Computed values

Calculations on Ca_{Zr} in monoclinic ZrO2 (charge -1, spin 1/2, about C1 symmetry, nucleus: Zr with 7 O at 2.05 to 2.26 Å, 4.77 Å from the atom with the most spin) with PBEsol on HSE06 geometries (remark: this charge is never the stable one; the isotropic part is numerically unsure by about 3 MHz; the isotropic part lacks core polarization) yield an isotropic ⁹¹Zr HFCC of -0.43 MHz.
Calculations on the gas-phase Ta(CH3O)5 + Si2H6 silylation product complex before separation into Ta(CH3O)4(SiH3) and SiH3OCH3 (spin singlet) with PW6B95-D3(BJ)//ωB97X-D3(BJ) (remark: not checked against measurements) yield an enthalpy at 298 K with respect to the infinitely separated reactants of -11.3 kJ/mol.
Calculations on oxygen vacancy in 10:1:1 amorphous In-Ga-Zn oxide (In:Ga:Zn cation ratio) (4 sites averaged, 2 In and 1 Zn around the O site) with HSE06 (remark: a learned potential made the glass; not checked against measurements) yield an Em,min for one vacancy hop, q = +2 of 0.47 eV.
Calculations on a normal Si-Si bond near the SiO2/Si0.25Ge0.75(001) interface (relaxed Si0.25Ge0.75) (0.7 Å into the Si0.25Ge0.75 from interface 2, total charge 0, reaction: Si-Si + NH3 → Si-NH2 + H-Si) with HISS + transition-state theory with a kT/h prefactor (remark: one path at one site in one model; an end point may not be fully relaxed; more than one step, with one saddle converged; not checked against measurements) yield a log10 of the ZPE-corrected reverse rate constant in s⁻¹ at 125 °C of -16.5 and a log10 of the ZPE-corrected reverse rate constant in s⁻¹ at 400 °C of -4.2.
Calculations on sphalerite-type AlN with Be and Hf occupying 25% and 25% of the cation sublattice, respectively (no applied stress, one SQS realization with cell contents Al24Be12Hf12N48) with r2SCAN+rVV10 (remark: not checked against measurements) yield a total energy difference with respect to the wurtzite phase of 121.7 meV per formula unit.
Calculations on Co on Mg's site in MgO (Fm-3m) (charge +2, spin 1/2, about D3d symmetry, nucleus: Co with 6 O at 1.92 Å, part of the defect and with the most spin) with r2SCAN on HSE06 geometries (remark: not checked against measurements) yield a ⁵⁹Co NQCC of 131 MHz.
With LAK on r2SCAN geometries, we obtain for bulk GaSb (F-43m) in which Si substitutes for 6.25% of the Ga (N_Si = 1.1×10²¹ cm⁻³) (periodic doping, neutral charge state, lattice vectors held at pristine r2SCAN+rVV10 values, SOC off) (remark: not checked against measurements; the sampled k-points may miss some valleys) a height of the Fermi level above the conduction band bottom in the undoped crystal with the same free-electron density and a uniform neutralising background of 0.566 eV.
With r2SCAN, we obtain for an In atom (with a share of the trapped electrons; neighbours O at 2.11, 2.18, 2.22 and 2.32 Å; nearest metal In at 2.96 Å; 2.6 Å from the defect) at interstitial H (charge -1; as a hydroxyl; nearest metals Ga at 2.4 Å, In at 2.5 Å, In at 2.6 Å, Ga at 3.1 Å and In at 3.2 Å) in amorphous In-Ga oxide (In:Ga = 1:1) (remark: such values missed their lab check, which had only other elements; a learned potential made the glass; metals trap two of the electrons, and in HSE06 such forms are almost never as stable as charge +1; includes a lasting rearrangement of the glass; the sign means little, as η is near 1) an indium-115 quadrupolar coupling C_Q of -136 MHz and an asymmetry ηQ of the quadrupole coupling tensor of 0.96.
With r2SCAN, we obtain for a Ga atom (with a share of the trapped electrons; neighbours O at 1.85, 1.85 and 1.91 Å; nearest metal Zn at 2.72 Å; 1.6 Å from the defect) at an O vacancy (charge 0; the missing O was bonded to 1 In, 1 Ga and 1 Zn; nearest metals Ga at 1.6 Å, In at 1.6 Å, Zn at 2.0 Å, In at 3.3 Å and Zn at 3.4 Å) in amorphous multicomponent oxide with In, Ga and Zn cations in a mole ratio of 2:1:2 (remark: a learned potential made the glass) a gain ΔNs in sphere-integrated s-state occupation, referenced to the same atom in the defect-free system of 0.06.
With r2SCAN+rVV10, we obtain for the reaction O-H* + AlMe2Cl → O-AlMeCl* + CH4 (first ligand exchange) on OH-terminated amorphous HfO2 (6.7 OH nm⁻²) (in-plane supercell area of 1.19 nm²) (remark: one patch of a glass that a learned potential made) a vacuum-referenced highest occupied level of the unreacted slab of -5.68 eV and an E_LUMO of the slab vs. vacuum (before the step) of -1.43 eV.
With HSE06 on r2SCAN geometries, we obtain for an O atom (bonded to 1 In and 2 Zn; to 1 In and 3 Zn without the defect; 2.41 Å from the defect) at an O vacancy (charge +2; the missing O was bonded to 2 In and 1 Zn; nearest metals In at 2.1 Å, Zn at 2.2 Å, In at 2.3 Å, Zn at 2.6 Å and Zn at 3.2 Å) in amorphous In-Zn oxide (In:Zn = 1:2) (remark: such values missed their lab check; a learned potential made the glass) a ¹⁷O C_Q of 2.80 MHz.
With r2SCAN+rVV10, we obtain for the reaction Sn* + 4 F* + 2 C2H6(g) → Sn vacancy + SnF2(C2H5)2(g) + 2 HF(g) at a top Sn atom (originally bonded to 6 F) on SnF4(001) (1.65 nm² cell) (remark: this method missed its lab check on which materials etch) an energy of the overall reaction per atom removed of 5.64 eV.
With r2SCAN, we obtain for an O atom (bonded to 3 In; 3.26 Å from the defect) at interstitial H (charge +1; as a hydroxyl; nearest metals In at 2.6 Å, In at 2.7 Å, In at 2.8 Å, In at 2.9 Å and Ga at 3.1 Å) in amorphous multicomponent oxide with In, Ga and Zn cations in a mole ratio of 4:2:3 (remark: such values missed their lab check; a learned potential made the glass) a ¹⁷O C_Q of 5.67 MHz and an asymmetry ηQ of the quadrupole coupling tensor of 0.07.
Calculations on Ga-doped Ru(10-11) (one substitutional Ga in the topmost layer) with rev-vdW-DF2 yield a z(Ga) − z(top atoms of clean surface) of 0.20 Å, a Ga offset from the lattice site of 0.22 Å, a shortest Ga–Ru distance of 2.65 Å, a net Bader charge of Ga of 0.26 e and a largest host-lattice atomic displacement u_max of 0.05 Å.
Calculations on the Si-N bond-breaking reaction in wet etching of silicon nitride by aqueous H3PO4 plus H3O⁺ (cluster model Si(NH2)(OH)2-NHSiH3) (microsolvated by 3 additional H2O, c(preassociated etchant) = 1 mol/L, associative path) with ωB97M-V/SMD//B3LYP-D4 (remark: this method missed its lab check) yield an electronic energy ΔE of the product complex referenced to the free reactants of -158.1 kJ/mol.
With r2SCAN molecular dynamics, we obtain for the recoil ejection of Ti from the surface of fluorinated anatase TiO2(001), with 4.7 terminal F per nm² (kick along the outward normal to the Ti atom, which has 5 Ti-O bonds to the surface and lies 1.67 Å below the highest atom, 1.28 nm² cell at 0 K, one trajectory after a recoil of 15.93 eV, the departing fragment being the kicked atoms with any ligands that hung on them, less any that have broken away) a restoring force on the departing fragment at 6.91 fs of 7.09 eV/Å, a restoring force on the departing fragment at 14.71 fs of 5.59 eV/Å, a restoring force on the departing fragment at 22.19 fs of 7.21 eV/Å, a restoring force on the departing fragment at 33.7 fs of 6.91 eV/Å, a restoring force on the departing fragment at 48.89 fs of -3.85 eV/Å and a restoring force on the departing fragment at 65.46 fs of 6.17 eV/Å.